{"formula": "tetragonal CsCaP", "sg": "P4/nmm", "case": "(001)-plane biaxial strain: -0.5%", "xc": "r²SCAN", "E(ε) − E(0) [meV per atom]": 0.256, "average in-plane stress (σ_xx + σ_yy)/2 (tensile > 0) [GPa]": -0.237}
{"formula": "monoclinic BiSbTe5", "sg": "Cm", "case": "uniaxial [010] strain of -2%", "xc": "PET-MAD-S 1.6+D3(BJ) (machine-learned potential)", "E(ε) − E(0) [meV per atom]": 2.016, "applied uniaxial stress (σ > 0 for tension) [GPa]": -0.886}
{"formula": "monoclinic NaICl2", "sg": "C2/c", "case": "(001)-plane biaxial strain: -1%", "xc": "MACE-MPA-0 (machine-learned potential)", "E(ε) − E(0) [meV per atom]": 0.290, "average in-plane stress (σ_xx + σ_yy)/2 (tensile > 0) [GPa]": -0.127}
{"formula": "hexagonal germanium oxide", "case": "+3% (0001) biaxial strain, out-of-plane dimension fixed", "xc": "rigid-ion Morse (force field)", "remark": "doubtful", "E(ε) − E(0) [meV per atom]": 7.622, "average in-plane stress (σ_xx + σ_yy)/2 (tensile > 0) [GPa]": 3.796}